cubic Rb3OI in Pm-3m by N12 (remark: doubtful) -> mean high-frequency relative permittivity 3.424, zero-frequency electronic refractive index (directional average) 1.850
cubic HfAuIn in F-43m by DFT-PBEsol -> ΔEf -0.46 eV per atom
tetragonal TiGe2 in I4/mmm by DFT-r2SCAN (remark: without LO-TO splitting) -> ω_max(Γ) 199 1/cm
YScCu2O2Se2 in P4mm by DFT-PBEsol -> frequency of the lowest Γ-point optical mode (negative values denote imaginary frequencies) 53.00 1/cm
tetragonal Ni2PtPd in P4/mmm by DFT-PBEsol -> longitudinal sound velocity vl (polycrystalline) 5.080 km/s, polycrystalline transverse sound velocity 2.597 km/s, Debye temperature from elastic constants 371.1 K
monoclinic Ag4SnSb in C2/m by DFT-PBEsol -> bulk modulus B0 85 GPa
tetragonal YC2, +1% (001) biaxial strain by HISS -> frequency of the lowest Γ-point optical mode (negative values denote imaginary frequencies) 320.4 1/cm
cubic TaIrSn in F-43m by DFT-PBEsol -> ΔEf -0.51 eV per atom